Simulation summary

r2SCAN+rVV10 predicts that a gain peak (mostly the symmetric Si-H stretch of SiH3 bonded to Si) in the infrared difference spectrum (after less before, reacting groups only, field normal to the surface, 20 cm-1 line width) of the step SiH4(g) → SiH3* + H* (at the two atoms of one dimer (bare Si and bare Si)) on pristine Si(001)(2×1) (computational cell 2.4 nm² in area) (remark: not checked against measurements; this method's intensities are noisy on Si and Ge, and weak ones by twofold or more; the product may have lower forms) has an IR intensity gain per cell, expressed as a single line of equal peak height of 14 km/mol.

r2SCAN+rVV10 predicts that a gain peak (mostly the scissor of NH2 bonded to Si; the lower in wavenumber of 2 such) in the infrared difference spectrum (after less before, reacting groups only, field normal to the surface, 20 cm-1 line width) of the step N-MoF5* + NH3 → N-MoF4(NH2)* + HF (earlier: MoF6 binds at N-H and loses F as HF; one surface proton had also moved) on β-Si3N4(0001) with surface densities of 6.0 nm⁻² for NH2 and 6.0 nm⁻² for NH (computational cell 1.5 nm² in area) (remark: not checked against measurements; the product may have lower forms) has an IR intensity gain per cell, expressed as a single line of equal peak height of 17 km/mol.

r2SCAN+rVV10 predicts that a gain peak (mostly the antisymmetric C-H stretch of CH3 bonded to N) in the infrared difference spectrum (after less before, reacting groups only, field normal to the surface, 20 cm-1 line width) of the step O-Hf(C5H5)(NMe2)2* → O-HfH(C5H5)(NMe2)* + MeN=CH2 (earlier: HfCp(NMe2)3 binds at O-H and loses NMe2 as HNMe2) on Q³ α-cristobalite SiO2(101) surface (4.9 SiOH nm⁻²) (computational cell 1.6 nm² in area) (remark: not checked against measurements; the product may have lower forms) has an IR intensity gain per cell, expressed as a single line of equal peak height of 5.0 km/mol.

r2SCAN+rVV10 gives a gain peak (mostly the antisymmetric C-H stretch of CH3 bonded to N) in the infrared difference spectrum (after less before, reacting groups only, field normal to the surface, 20 cm-1 line width) of the step O-H* + Hf(NEtMe)4 → O-Hf(NEtMe)3* + HNEtMe on germanium (100)-(2×1) surface with one OH group and one hydrogen atom per dimer and the groups lined up on one side of the row (computational cell 1.3 nm² in area) (remark: not checked against measurements; this method's intensities are noisy on Si and Ge, and weak ones by twofold or more; the product may have lower forms) an IR intensity gain per cell, expressed as a single line of equal peak height of 21 km/mol.